At the G0W0@r²SCAN level, NbAu3 intermetallic (P4/mmm) shows a hot-electron lifetime at 2 eV (G0W0) of 5.3 fs, an inelastic mean free path (IMFP) of 2 eV electrons from G₀W₀ of 2.5 nm, an inelastic mean free path (IMFP) of 5 eV electrons from G₀W₀ of 1.4 nm, a G0W0 hole lifetime at 2 eV of 6.8 fs and an inelastic scattering length of holes at 2 eV in the G0W0 approximation of 3.6 nm.

At the G0W0@r²SCAN level, VIrBe4 intermetallic (F-43m) (start: r²SCAN) shows a hot-electron lifetime at 2 eV (G0W0) of 2.41 fs, an inelastic mean free path (IMFP) of 2 eV electrons from G₀W₀ of 1.0 nm, a G0W0 hole lifetime at 2 eV of 10.2 fs, an inelastic scattering length of holes at 2 eV in the G0W0 approximation of 2.4 nm, an inelastic mean free path (IMFP) of 5 eV electrons from G₀W₀ of 0.8 nm and a λ_maj/λ_min for electrons at 2 eV (G0W0) of 2.4.